Formula; System; Theory; Remark; Result
Ge(111), with one H on each top Ge atom; reaction Ge-H* + Ti(NMe2)4 → Ge-Ti(NMe2)3* + HNMe2 (ligand exchange on a hydrogen-ended surface), 1.25 nm² cell; r2SCAN+rVV10; -; ZPE(separated products) − ZPE(separated reactants) 0.11 eV
clean Si(111)-2x2, adatom model; "reaction SbCl3(g) → SbCl2* + Cl* (dissociative adsorption; SbCl2 goes to the Si rest atom and Cl to the Si adatom) at an adatom and the nearest rest atom (bare Si and bare Si), periodic surface cell, 1.54 nm²"; r2SCAN+rVV10; other bonds change too; zero-point vibrational energy (ZPVE) correction to the reaction energy of the product relative to the separated reactants 0.01 eV